{"compound": "breakdown of CH3C(C)(CH2)NH2 already adsorbed on cobalt (0001) into CH3C(CH2)NH2* and adsorbed C", "method": "RPBE//rev-vdW-DF2", "remark": "not checked against measurements", "energy of reaction with all species adsorbed separately [eV]": 0.18}
{"compound": "amorphous multicomponent oxide with In, Ga and Zn cations in a mole ratio of 2:2:1", "system": "In atom (bonded to 5 O at 2.06 to 2.20 Å) (the lower in coupling of 2 such), quenched sample no. 5, free of defects", "method": "r2SCAN with semicore states", "remark": "such values missed their lab check, which had only other elements; a learned potential made the glass", "¹¹⁵In nuclear quadrupole coupling constant (C_Q) [MHz]": -193}
{"compound": "sapphire (alumina)", "system": "N_O–Va_O, charge -1, C1 symmetry, local vibrational mode: the only one", "method": "r2SCAN", "fractional contribution of the defect's nitrogen atom to the kinetic energy of the mode": 0.74, "fraction of the mode's kinetic energy on one Al atom 1.82 Å from the defect N atom": 0.07, "fraction of the mode's kinetic energy on one Al atom 1.84 Å from the defect N atom": 0.03, "vibration angle of the defect's N atom with respect to the c-axis [degrees]": 46}
{"compound": "α-quartz silica", "system": "C_Si–Sn_Si, charge +1, spin 1/2, about C1 symmetry, nucleus: Sn with 4 O at 1.88 to 1.99 Å, part of the defect, 3.41 Å from the atom with the most spin", "method": "PBEsol on HSE06 geometries", "remark": "the isotropic part lacks core polarization", "isotropic component of the tin-119 hyperfine tensor [MHz]": -1.92, "axial hyperfine parameter b(¹¹⁹Sn) in A∥ = a + 2b [MHz]": -0.58}
{"compound": "bixbyite indium oxide", "system": "N_O–W_In, defect charge +2, In site with CN = 6, host d(In–O) = 2.13–2.23 Å", "method": "r2SCAN", "remark": "such values missed their lab check", "initial-state ΔEB(O 1s) w.r.t. perfect crystal (one atom at r = 3.5 Å from defect center, higher-valued of 2 site types at this r) [eV]": 0.70, "O 1s binding energy shift relative to defect-free bulk in the initial-state approximation (single atom 3.6 Å from the defect centre) [eV]": 0.59, "oxygen 1s initial-state core-level shift (CLS) in binding energy with respect to the pristine crystal, for the one atom with the lower value among 2 inequivalent types 3.7 Å from the center of the defect [eV]": 0.60, "initial-state ΔEB(O 1s) w.r.t. perfect crystal (one atom at r = 3.7 Å from defect center, higher-valued of 2 site types at this r) [eV]": 0.67, "O 1s binding energy shift relative to defect-free bulk in the initial-state approximation (single atom 3.8 Å from the defect centre) [eV]": 0.59}
{"compound": "initially bare Cu(111), after adsorbing 13.7 Cl per nm²", "system": "reaction HCl(g) → Cl(surface) + 1/2 H2(g), 0.66 nm² cell", "method": "rev-vdW-DF2//r2SCAN+rVV10", "remark": "r2SCAN+rVV10 missed its lab check; a rebuilt layer, which a real surface needn't reach", "average ΔE of reaction over the coverage range from zero to the present coverage [eV]": -0.54}
{"compound": "Ca/Zr co-doped rocksalt GaN with 25% Ca and 25% Zr on the cation sites", "system": "unstressed, disorder represented by a single Ga24Ca12Zr12N48 quasirandom cell", "method": "r2SCAN+rVV10", "average Bader charge of Ga [e]": 1.60, "average Bader charge of Zr [e]": 2.36, "average Bader charge of Ca [e]": 1.45, "average Bader charge of N [e]": -1.75}
{"compound": "clean CoSi2(111) with the surface stacking sequence Si/Co/Si", "system": "surface Co atom (bonded to 7 Si, and to Ga of the adsorbate; 0.6 Å below the adsorbate-free surface's top heavy atom) beside reacted GaEt3 (split into C4H10Ga (on Co and Si) and C2H5 (on Si)), θ = 0.91 nm⁻²", "method": "r2SCAN ΔSCF on r2SCAN+rVV10 geometries", "remark": "its lab check passed, but had no case like this; other products may be lower", "ΔBE(Co 2p3/2) vs. the substrate peak [eV]": -0.21, "initial-state contribution to the substrate-referenced cobalt 2p3/2 binding-energy shift [eV]": -0.05, "core-hole screening contribution to the Co 2p3/2 BE shift relative to the substrate signal [eV]": -0.16}
{"compound": "unsupported (101) nanosheet comprising 2 cationic layers of t-HfO2 (P42/nmc)", "system": "indices referred to a 3.6 × 3.6 × 5.2 Å cell, in-plane lattice parameters optimized, as-cut areas used, clean surfaces", "method": "r2SCAN+rVV10", "remark": "not checked against measurements; the film left that phase as it relaxed, and what it became depends on the search", "slab energy in excess of the bulk crystal divided by the total area of both surfaces [J m-2]": 1.075, "energy above the bulk monoclinic (P21/c) polymorph [meV per cation]": 877.9, "size of the vacuum-level shift from one face to the other [eV]": 0.00}
{"compound": "isolated system of one neutral calcium atom and one neutral tin atom", "system": "lowest electronic state found, relative to the separated-atom limit", "method": "scalar-relativistic ωB97M-V", "remark": "not checked against measurements", "interaction energy at a separation of 0.6 Å [eV]": 1015.6, "interaction energy at a separation of 0.7 Å [eV]": 594.1, "interaction energy at a separation of 0.8 Å [eV]": 366.9, "interaction energy at a separation of 0.9 Å [eV]": 239.2, "interaction energy at a separation of 1 Å [eV]": 161.6, "interaction energy at a separation of 1.1 Å [eV]": 111.4}
{"compound": "an isolated pair of neutral Ag and Ba atoms", "system": "lowest electronic state found, classical scattering by the repulsive part of the potential, by centre-of-mass energy", "method": "scalar-relativistic r2SCAN", "remark": "not checked against measurements", "σm at 100 eV [Å²]": 5.40, "σm at 300 eV [Å²]": 3.55, "σm at 1000 eV [Å²]": 2.05, "σm at 3000 eV [Å²]": 1.11}
{"compound": "amorphous ternary oxide containing indium and zinc in a mole ratio of 1 to 2", "system": "In atom (neighbours O at 2.07, 2.08, 2.11, 2.16 and 2.16 Å; nearest metal Zn at 3.03 Å; 4.54 Å from the defect) at interstitial H (charge 0; as H on metal; nearest metals Zn at 1.7 Å, Zn at 1.8 Å, Zn at 2.9 Å, In at 3.1 Å and Zn at 3.2 Å)", "method": "r2SCAN", "remark": "a learned potential made the glass; this form is never the stable one in HSE06", "s-orbital spin population in the atom's PAW sphere [electrons]": -0.002, "p-projected spin density integrated over the atomic PAW sphere [electrons]": 0.000, "d spin density integrated over the atom's PAW sphere [electrons]": 0.003}
{"compound": "amorphous multicomponent oxide with In, Ga and Zn cations in a mole ratio of 3:1:1", "system": "O atom (bonded to 3 In at 2.12 to 2.14 Å), quenched sample no. 4, free of defects", "method": "r2SCAN with semicore states", "remark": "such values missed their lab check; a learned potential made the glass", "¹⁷O quadrupole coupling C_Q (eQV_zz/h) [MHz]": 4.63}
{"compound": "V_Te in free-standing monolayer GaTe", "method": "r2SCAN+rVV10", "remark": "such values missed their lab check", "(0/-) CTL above the VBM [eV]": 1.44, "(0/-) CTL below the CBM [eV]": 0.40, "ε(0/-1) − E_vac [eV]": -4.09, "(-/2-) CTL above the VBM [eV]": 2.04, "(-/2-) CTL below the CBM [eV]": -0.19, "ε(-1/-2) − E_vac [eV]": -3.50}
{"compound": "gaseous IrMe(CO)4⁺", "system": "doublet, cation of: tetracarbonyl(methyl)iridium", "method": "ωB97X-D3(BJ)", "zero-point vibrational energy [eV]": 1.918}
{"compound": "gas-phase protolysis Ru(C2H5)Cp(CO)2 + HCOOH → Ru(C2H5)(HCOO)(CO)2 + CpH", "method": "r2SCAN-D4//ωB97X-D3(BJ)", "remark": "the same calculation in ωB97M-V missed its lab check on transition metals' reaction enthalpies", "reaction enthalpy ΔHr (298 K) [kJ mol⁻¹]": 71.0}
{"compound": "TiN(100) (clean surface)", "system": "C atom (bonded to 3 H and C) of intact adsorbed BuSH, θ = 0.86 nm⁻²", "method": "RPBE ΔSCF on r2SCAN+rVV10 geometries", "remark": "its lab check passed, but had no case like this; the hole is probably overscreened in this small cell", "C 1s XPS peak position on a Fermi-referenced binding-energy scale calibrated with one measured line [eV]": 286.16}
{"compound": "first transition state in the aqueous cleavage of the Si-O bond of Si(OH)-O at a corner of the prism Si6O9, on the edge between its two triangles, whose other corners bear H (a cluster model of SiO2) by H3PO4", "system": "3 further explicit waters, etchant at 1 mol/L, associative path; at this point: Si-O forms", "method": "B3LYP-D4/C-PCM", "length of the Si–O bond to the leaving group [Å]": 1.636, "unsigned wavenumber of the imaginary mode [1/cm]": 94, "interatomic distance r(Si-O) for the developing bond [Å]": 2.350, "angle between the forming bond and the leaving-group bond [degrees]": 81}
{"compound": "AlMeCl2 adsorbed on Ir(111), with a quarter layer of O in fcc hollows (2×2)", "system": "non-dissociative adsorption, θ = 0.98 nm⁻²", "method": "r2SCAN+rVV10", "remark": "not checked against measurements; counts from the monomer, though the vapour can be largely dimers; at best metastable, as a reacted form is lower in r2SCAN+rVV10", "Ead (negative values indicate attraction to the surface) [eV]": -2.25}
{"compound": "the reaction CpH* → (Cp)* + H* on Al-terminated Al3Ti(110)", "method": "harmonic transition-state theory on rev-vdW-DF2", "remark": "this method missed its lab check on barriers", "log₁₀ of the forward rate constant kf (s⁻¹) at 200 °C": 8.0, "log₁₀ of the forward rate constant kf (s⁻¹) at 300 °C": 9.0, "log₁₀ of the forward rate constant kf (s⁻¹) at 400 °C": 9.7, "log10 of the reaction probability per incident gas molecule at 300 °C": -1.4}
{"compound": "BaPtP", "space_group": "No. 198", "system": "at the r2SCAN equilibrium geometry", "method": "LAK + Boltzmann transport with a constant mean free path", "remark": "not checked against measurements", "transverse ordinary magnetoresistance Δρ/ρ0 (three-axis mean, B × mean free path = 100 T·nm) [%]": 2.3, "transverse ordinary magnetoresistance Δρ/ρ0 (three-axis mean, B × mean free path = 1000 T·nm) [%]": 130, "relative resistivity change from orbital motion in a longitudinal magnetic field, averaged over three axes at Bℓ = 100 T nm [%]": 0.55, "relative resistivity change from orbital motion in a longitudinal magnetic field, averaged over three axes at Bℓ = 1000 T nm [%]": 7.1}
{"compound": "1T-HfS2", "space_group": "P-3m1", "system": "interstitial Mg", "method": "HSE06 + a hydrogenic model with r2SCAN's band mass", "remark": "a lower state may be missing; this method missed its lab check", "(2+/+) CTL above the VBM [eV]": 1.74, "(2+/+) CTL below the CBM [eV]": 0.10, "(+/0) CTL above the VBM [eV]": 1.81, "(+/0) CTL below the CBM [eV]": 0.02}
{"compound": "gas-phase dissociative electron attachment e⁻ + GaCpCl2 → GaCpCl⁻ (rearranged) + Cl", "method": "B2GP-PLYP-D3(BJ)//ωB97X-D3(BJ)", "remark": "not checked against measurements", "Eth (thermochemical, 0 K) [eV]": 1.27}
{"compound": "antipolar Pbca phase of HfO2 with 6.25% of the cations replaced by Gd, another 3.12% by Ce and 1.56% of the O atoms removed for charge compensation", "system": "unstressed, disorder represented by a single Hf29Gd2CeO63 quasirandom cell", "method": "HSE06 on r2SCAN+rVV10 geometries", "remark": "not checked against measurements", "relative energy (polar Pca2_1 phase = 0) [meV per formula unit]": -8.3}